CaMgAgY (F-43m) (+3.6% uniaxial strain along [110]) was studied in r2SCAN, where its average volume per atom equals 27 Å³ per atom.

SrHfO₃ (strontium hafnate) (Cmcm, orthorhombic) (+3% (001) biaxial strain) was studied in r2SCAN-L, where its average volume per atom equals 14 Å³ per atom.

HfTaNi₄Si₄ (Cmmm, orthorhombic) was studied in WC, where its average volume per atom equals 13 Å³ per atom.

SrLu₂S₂H₄ (I4/mmm, tetragonal) (uniaxial strain ∥ [100]: +1%) was studied in AM05, where its average volume per atom equals 14 Å³ per atom.

CsKCdO2 (C2/m) was studied in PBEsol, where its average volume per atom equals 23 Å³ per atom.

CaMgAu₂Sn (I-4m2, tetragonal) was studied in HSE06, where its average volume per atom equals 23 Å³ per atom.

HfTi₂Au₂NiAl₃ (Amm2, orthorhombic) was studied in MACE-MPA-0 (machine-learned potential), where its average volume per atom equals 17 Å³ per atom.

Within vdW-DF3-opt2, Ge3Si (Pmma) is found to have an average volume per atom of 22 Å³ per atom.

InAl4N5 (Imm2) (-2% biaxial strain in the (001) plane) was studied in PET-MAD-S 1.6 (machine-learned potential), where its average volume per atom equals 11 Å³ per atom.

Within MACE-MPA-0+D3(BJ) (machine-learned potential), AgMn₂InTe₄ (I-42m, tetragonal) (-1.5% (001) biaxial strain) is found to have an average volume per atom of 32 Å³ per atom.

Within r2SCAN-L, WPd₂ (Immm, orthorhombic) (+2% (001) biaxial strain) is found to have an average volume per atom of 16 Å³ per atom.

Within MS-PBEl, Mg₂SeTe (P-4m2, tetragonal) is found to have an average volume per atom of 31 Å³ per atom.